Calculated properties

r2SCAN run on rhombohedral LaAlO3 (R-3c), N on O's site, in its lowest form at each charge (remark: not checked against measurements) finished: charge-state transition level (0/+3) referenced to the VBM = 0.42 eV
G0W0 from r2SCAN + r2SCAN+rVV10 relaxation energies run on h-BN (P6₃/mmc), Er dopant on a B site (remark: may be too deep; the host's gap may be too narrow; not converged with the cell's size; not checked against measurements; 4f levels left out) finished: charge-state transition level (−1/0) referenced to the VBM = 5.68 eV
DD-r2SCAN run on β-Si₃N₄, Ir interstitial defect, total magnetic moment 1 μB for q = +2 and 2 μB for q = +1 finished: charge-state transition level (+1/+2) referenced to the VBM = 1.88 eV, charge-state transition level (+1/+2) under the CBM = 5.07 eV
HSE06 run on adsorbed titanium atom on freestanding single-layer WS₂ (2H phase) under a biaxial tensile strain of 4% (remark: a charge is only barely stable; such values missed their lab check) finished: charge-state transition level (+1/+2) referenced to the VBM = 0.00 eV, charge-state transition level (+1/+2) under the CBM = 1.38 eV, vacuum-referenced (+2/+1) charge transition level = -5.88 eV
HSE06 run on alpha-Ga₂O₃, W interstitial defect (remark: a lower state may be missing; spin-orbit coupling matters here, and is left out; less sure for a partly filled d or f shell; the host's gap may be too narrow; this method missed its lab check) finished: charge-state transition level (+4/+5) referenced to the VBM = 2.58 eV, charge-state transition level (+4/+5) under the CBM = 2.06 eV
DD-RSH-CAM run on 3C-SiC, Rh dopant on a C site (remark: a less sure level; less sure for a partly filled d or f shell) finished: charge-state transition level (0/+1) referenced to the VBM = 2.39 eV, charge-state transition level (0/+1) under the CBM = 0.06 eV
rev-vdW-DF2 run on carbon atom replacing sulfur in a free-standing 1T-SnS₂ monolayer (remark: such values missed their lab check) finished: charge-state transition level (−1/0) referenced to the VBM = 1.55 eV, charge-state transition level (−1/0) under the CBM = -0.07 eV, vacuum-referenced (0/-1) charge transition level = -5.39 eV
HSE06 + a hydrogenic model with r2SCAN's band mass run on tetragonal PbTiO₃ (P4mm), Na dopant on a Pb site (remark: the host's gap is unsure; not checked against measurements) finished: charge-state transition level (−1/0) referenced to the VBM = 0.00 eV, charge-state transition level (−1/0) under the CBM = 3.15 eV
r2SCAN run on HfO₂ (Pca2₁), Si dopant on a Hf site, most stable geometry for each charge state (remark: not checked against measurements) finished: charge-state transition level (−1/0) referenced to the VBM = 4.10 eV, pressure dependence of the (0/-1) level above E_V, d(E_T − E_V)/dP = 37 meV/GPa, d(E_C − E_T)/dp, 0/-1 level = -26 meV/GPa
r2SCAN+rVV10 run on tellurium atom replacing selenium in a free-standing 1T-ZrSe₂ monolayer (remark: the carrier is lower when delocalised; such values missed their lab check) finished: charge-state transition level (0/+2) referenced to the VBM = -0.43 eV, charge-state transition level (0/+2) under the CBM = 1.27 eV, vacuum-referenced (+2/0) charge transition level = -6.41 eV
r2SCAN run on α-Al₂O₃, Ir dopant on an Al site, total magnetic moment 1 μB for q = -1 and 2 μB for q = -2 (remark: one charge is never the lowest (negative U); the spin is unsure; this method missed its lab check) finished: charge-state transition level (−2/−1) referenced to the VBM = 6.27 eV, charge-state transition level (−2/−1) under the CBM = 0.88 eV
r2SCAN+rVV10+SOC run on H adatom on free-standing monolayer GaS (remark: the same atoms are lower as another defect; one charge is never the lowest in HSE06 (negative U); such values missed their lab check) finished: charge-state transition level (0/+1) referenced to the VBM = 1.78 eV, charge-state transition level (0/+1) under the CBM = 1.03 eV, vacuum-referenced (+1/0) charge transition level = -4.71 eV, charge-state transition level (−1/0) referenced to the VBM = 1.82 eV, charge-state transition level (−1/0) under the CBM = 0.98 eV, vacuum-referenced (0/-1) charge transition level = -4.67 eV
dielectric-dependent range-separated hybrid r2SCAN run on Ge on Se's site in free-standing monolayer 2H-MoSe2 (remark: such values missed their lab check) finished: charge-state transition level (0/+1) referenced to the VBM = 0.21 eV, charge-state transition level (0/+1) under the CBM = 2.23 eV, vacuum-referenced (+1/0) charge transition level = -5.78 eV, charge-state transition level (−1/0) referenced to the VBM = 1.19 eV, charge-state transition level (−1/0) under the CBM = 1.25 eV, vacuum-referenced (0/-1) charge transition level = -4.79 eV
DD-RSH-CAM run on rhombohedral MoS₂, Al dopant on a Mo site (remark: a charge may not be stable; this method missed its lab check) finished: charge-state transition level (−3/−2) referenced to the VBM = 1.20 eV, charge-state transition level (−3/−2) under the CBM = 0.19 eV
HSE06 run on Zr on S's site in free-standing monolayer 1T-ZrS2 (remark: the same atoms are lower as another defect; such values missed their lab check) finished: charge-state transition level (0/+1) referenced to the VBM = 1.77 eV, charge-state transition level (0/+1) under the CBM = 0.28 eV, vacuum-referenced (+1/0) charge transition level = -5.34 eV
HISS run on diamond cubic Si (Fd-3m), In on Si's site next to a vacancy of Si, net spin 1 μB at charge 0 and 2 μB at charge -1 (remark: it has rearranged away from the named sites; the spin is unsure; this method missed its lab check) finished: charge-state transition level (−1/0) referenced to the VBM = 0.69 eV, charge-state transition level (−1/0) under the CBM = 0.73 eV
DD-RSH-CAM run on rhombohedral AlF₃, W interstitial defect (remark: a lower state may be missing; spin-orbit coupling matters here, and is left out; less sure for a partly filled d or f shell; a charge may not be stable; the host's gap may be too wide; this method missed its lab check) finished: charge-state transition level (+1/+2) referenced to the VBM = 10.04 eV, charge-state transition level (+1/+2) under the CBM = 5.48 eV, charge-state transition level (−3/−2) referenced to the VBM = 14.33 eV, charge-state transition level (−3/−2) under the CBM = 1.19 eV, charge-state transition level (−4/−3) referenced to the VBM = 14.55 eV, charge-state transition level (−4/−3) under the CBM = 0.96 eV
HSE06 run on polar orthorhombic ZrO₂, Ni dopant on a Zr site (remark: less sure for a partly filled d or f shell; the host's gap may be too narrow; this method missed its lab check) finished: charge-state transition level (−1/+2) referenced to the VBM = 1.15 eV, charge-state transition level (−1/+2) under the CBM = 4.37 eV, charge-state transition level (−2/−1) referenced to the VBM = 1.30 eV, charge-state transition level (−2/−1) under the CBM = 4.23 eV, charge-state transition level (−3/−2) referenced to the VBM = 5.09 eV, charge-state transition level (−3/−2) under the CBM = 0.43 eV
HISS run on InGaZnO₄ (P2/m), Os dopant on a Ga site, ordered cations, spin moment of 2 μB in the +3 charge state and 1 μB in the +2 charge state (remark: this method missed its lab check) finished: charge-state transition level (+2/+3) referenced to the VBM = 1.40 eV, charge-state transition level (+2/+3) under the CBM = 2.64 eV
r2SCAN run on CuAu-I ordered In₀.₅Ga₀.₅As, Pt dopant on a Ga site, total magnetic moment 1 μB for q = 0 and 0 μB for q = -1 (remark: one charge would lose its carrier to a band; this method missed its lab check) finished: charge-state transition level (−1/0) referenced to the VBM = 0.40 eV, charge-state transition level (−1/0) under the CBM = -0.10 eV
G0W0 from r2SCAN + r2SCAN relaxation energies run on ZnSe, As dopant on a Zn site (remark: the host's gap may be too narrow; not converged with the cell's size; not checked against measurements) finished: charge-state transition level (0/+1) referenced to the VBM = 1.92 eV, charge-state transition level (−1/0) referenced to the VBM = 2.37 eV; vs experiment: ZnSe (F-43m): defect level above the valence band = 110 meV, or 0.11 eV (for As, acceptor, approximate value)
rev-vdW-DF2 run on Ge_Ga defect in a free-standing GaTe monolayer (remark: such values missed their lab check) finished: charge-state transition level (0/+1) referenced to the VBM = 0.79 eV, charge-state transition level (0/+1) under the CBM = 0.66 eV, vacuum-referenced (+1/0) charge transition level = -4.70 eV, charge-state transition level (−1/0) referenced to the VBM = 1.36 eV, charge-state transition level (−1/0) under the CBM = 0.09 eV, vacuum-referenced (0/-1) charge transition level = -4.14 eV
DD-r2SCAN run on alpha-quartz SiO₂, pair made of a H interstitial defect and an As dopant on a Si site, spin magnetic moments of 1 and 0 μB in charge states +1 and 0, respectively, metastable in charge state 0 (remark: one charge is never the lowest (negative U)) finished: charge-state transition level (0/+1) referenced to the VBM = 3.81 eV, charge-state transition level (0/+1) under the CBM = 6.77 eV
dielectric-dependent range-separated hybrid r2SCAN run on a vacancy of W in free-standing monolayer 2H-WSe2 (remark: such values missed their lab check) finished: charge-state transition level (−2/−1) referenced to the VBM = 2.28 eV, charge-state transition level (−2/−1) under the CBM = 0.30 eV, vacuum-referenced (-1/-2) charge transition level = -3.49 eV